Simulation summary

According to r2SCAN meta-GGA, hexagonal TiCu$_3$Al$_2$ (P6$_3$/mmc, hexagonal) has a ρ of 6.00 g/cm3, a formation energy with respect to competing phases of 43 meV/atom, a crystal binding energy relative to isolated atoms of 4.20 eV atom⁻¹ and a Fermi-level density of states of 0.50 per eV per atom.
According to r2SCAN meta-GGA, orthorhombic SrCuO$_2$ (Cmcm, orthorhombic) has a formation energy of -1.94 eV atom⁻¹.
According to the study of a defect in HSE06 (with r²SCAN's lattice and size correction), Ru on Al's site in Al2BiSb (I-42d) has a depth of the defect donor level from the conduction band edge (HSE06 hybrid functional) of 0.82 eV, a defect acceptor ionization energy E$_A$ − E$_V$ calculated with HSE06 of 0.80 eV and a HSE06 depth of the defect's deepest level from the nearer band edge of 0.37 eV.
At the r²SCAN+rVV10 level, the (041) facet of orthorhombic ScNiZn (Cmcm, orthorhombic) (no spin) shows an E$_{surf}$ of 1.87 J/m2.
At the r2SCAN meta-GGA level, the (110) facet of cubic V$_6$FeAl (Pm$\bar{3}$, cubic) shows a WF of 4.03 eV.
According to r²SCAN+rVV10, orthorhombic Ge$_5$Te$_4$S (Imm2, orthorhombic) has a magnetic moment per atom of 0.00 Bohr magnetons per atom.
According to r²SCAN+U, the (010) facet of monoclinic MoO(PO$_4$) (Cc, monoclinic) has an E$_{surf}$ of 0.99 J/m2.
At the r2SCAN meta-GGA level, a dilute Pb impurity in hexagonal Zr$_2$Co$_3$Ga (P6$_3$/mmc, hexagonal) shows an E$_{sol}$(Pb) of 0.81 eV, a ΔH$_{sol}$(Pb) at saturation of 1.17 eV and a Pb solute misfit volume ΔV of 11.1 Å3.
According to r²SCANh, triclinic Cu$_{16}$In$_8$Al$_7$SbSe$_{16}$S$_{16}$ (P1, triclinic) (no spin) has a ρ of 4.84 g/cm3.
At the r2SCAN meta-GGA level, the (100) facet of orthorhombic Mg$_2$Cd$_3$Se$_5$ (Cmc2$_1$, orthorhombic) shows an E$_{surf}$ of 0.35 J/m2.
At the evGW0 from r²SCAN level, orthorhombic Zn$_2$GaO$_2$N (Cmc2$_1$, orthorhombic) shows a lowest direct quasiparticle bandgap at the evGW₀ level of 3.29 eV.
According to B3LYP, delafossite CuAlO2 (R-3m) has a formation energy of -2.38 eV atom⁻¹.
At the HSEsol level, tetragonal MgHg$_2$CdS$_4$ (I$\bar{4}$2m, tetragonal) shows a magnetic moment per atom of 0.00 Bohr magnetons per atom.
At the r²SCAN+rVV10 level, Li4BaMg2 (Cmmm) shows a bulk elastic modulus of 16 GPa.
At the r²SCAN+rVV10 level, monoclinic Cs$_2$SiS$_3$ (C2/m, monoclinic) shows a formation energy of -1.35 eV atom⁻¹.
At the r2SCAN meta-GGA level, the (221) facet of cubic WMo$_3$ (Fm$\bar{3}$m, cubic) shows a WF of 4.09 eV.
At the r2SCAN meta-GGA level, orthorhombic Sc$_3$RuSi$_3$ (Pnma, orthorhombic) shows a pressure coefficient dν/dP of the highest optical mode at Γ of 5.74 cm⁻¹ per GPa, a Grüneisen parameter γ of the highest Γ-point mode of 1.79, a pressure-induced shift rate of the highest-frequency Raman peak of 5.91 cm⁻¹ per GPa, a lowest mode Grüneisen parameter among Γ-point phonons above 50 cm⁻¹ of 0.81, a bulk modulus B under hydrostatic conditions of 127 GPa and a highest Γ-point phonon frequency without LO–TO splitting of 406 cm-1.
According to r²SCAN+rVV10, the (110) facet of cubic NiGaSn (F$\bar{4}$3m, cubic) (no spin) has a WF of 4.68 eV.
According to DD-RSH-CAM, cubic beryllium oxide (Pm$\bar{3}$n, cubic) has a computed smallest vertical gap relative to the band gap E$_g$, both from DD-RSH-CAM of 0.00 eV.
According to r²SCAN+U, the (21$\bar{3}$1) facet of rhombohedral ZnMnSiO$_4$ (R$\bar{3}$, rhombohedral) has an E$_{surf}$ of 0.98 J/m2.
At the r2SCAN meta-GGA level, the (110) surface of V2WO6 (P42/mnm) shows a WF of 5.05 eV.
According to r2SCAN meta-GGA, Eu3H (P63/mcm) has a formation energy of -0.27 eV atom⁻¹.
At the r2SCAN meta-GGA level, monoclinic YWN$_3$ (C2/c, monoclinic) shows a high-frequency dielectric constant ε$_∞$ (r2SCAN) of 6.47.
According to r2SCAN meta-GGA, tetragonal MnPt$_8$ (I4/mmm, tetragonal) has a bulk elastic modulus of 251 GPa.
At the r²SCAN+rVV10 level, rhombohedral Sb$_8$Se$_3$ (R$\bar{3}$m, rhombohedral) shows a ρ of 6.25 g/cm3, a formation energy with respect to competing phases of 19 meV/atom, a crystal binding energy relative to isolated atoms of 2.88 eV atom⁻¹ and a Fermi-level density of states of 0.06 per eV per atom.
According to r2SCAN meta-GGA, the (112) facet of tetragonal Ho$_5$ZnIn$_4$ (P4/mmm, tetragonal) has an E$_{surf}$ of 1.12 J/m2.
According to r²SCAN+D4, tetragonal Nb$_5$S$_2$ (I4/mmm, tetragonal) has a magnetic moment per atom of 0.00 Bohr magnetons per atom.
At the r2SCAN meta-GGA level, the (110) surface of L10 TiGa (P4/mmm) shows an E$_{ad}$ of H using r²SCAN of -0.32 eV, an E$_{ad}$ of S using r²SCAN of -2.38 eV and a hydrogen adsorption energy minus sulfur adsorption energy with the r2SCAN meta-GGA functional of 2.06 eV.
At the r2SCAN meta-GGA level, the (010) facet of orthorhombic ScCu$_5$Ga$_7$ (Imm2, orthorhombic) shows an E$_{surf}$ of 0.97 J/m2.
According to RPBE, Pa4Al3 (P6/mmm) (compare: mixture) has a V$_{RPBE}$ of 22.56 Å^3/atom and a ΔE$_f$ (RPBE) of -0.205 eV atom⁻¹.
At the r2SCAN meta-GGA level, ScNbP (Pnma) shows a magnetic moment per atom of 0.00 Bohr magnetons per atom.
At the the study of adsorption in HSE06+D4 (starting from r²SCAN's structures) level, the (110) surface of Zr4Os2N (Fd-3m) (remark: on one of two sides that nearly tie) shows an E$_{ads}$ of CO (HSE06+D4) of -2.93 eV.